trigonal HfTe2 [P-3m1, #164], isolated sheet, 1 monolayer by MACE-MPA-0 (machine-learned potential) (remark: doubtful: it includes the strain energy of another functional's geometry) → ΔH_f -0.84 eV atom⁻¹
monoclinic Cd5MgO6 [C2, #5] by PBE → ΔH_f -1.19 eV atom⁻¹
rutile O2Sn [P42/mnm, #136] by PW91 (remark: doubtful: it includes the strain energy of another functional's geometry) → ΔH_f -1.67 eV atom⁻¹ [observed: formation enthalpy = -580.7 kJ/mol (tetragonal, 298 K)]
Ga3AlAs4 [Cm] by PBE+D3(BJ) (remark: doubtful: it includes the strain energy of another functional's geometry) → ΔH_f -0.32 eV atom⁻¹
N4O3Si3Y2 melilite by WC → ΔH_f -2.32 eV atom⁻¹
Pd2SiGe [P21] by r2SCAN (remark: doubtful: it includes the strain energy of another functional's geometry) → ΔH_f -0.30 eV atom⁻¹
trigonal CdMoO6Sn [P312, #149] by PBE → ΔH_f -1.58 eV atom⁻¹
monoclinic Bi2InSbTe6 [Cm, #8] by PBE+D3(BJ) → ΔH_f -0.20 eV atom⁻¹